DFT results

## Rb2C2 (P-62m)
DFT-HSE06 results
calculated least direct gap: 4.65 eV

## Sr3Ba (Fm-3m)
DFT-r2SCAN results
net moment: 0.00 μB per atom

## KNaAl2Te4 (I-4)
r²SCAN+rVV10 results
remark: without LO-TO splitting
top optical phonon: 337 cm⁻¹

## CsBrCl4 (P-1)
DFT-r2SCAN results
volume: 33.3 Å³ per atom

## SbAsO4 (P21/m)
r²SCAN, of the electrons alone results
birefringence: 0.254
refractive index: 1.979

## HgAs2O6 (P-31m)
HSE06+D3 results
calculated least direct gap: 3.74 eV
density: 7.37 g/cm³
energy above competing phases: -85 meV/atom

## CuHgSeCl (Pbam)
DFT-HSE06 results
calculated least direct gap: 1.84 eV

## YPtI (R-3m)
r²SCAN+rVV10, averaged at 300 K results
mean hole mass: 1.76 mₑ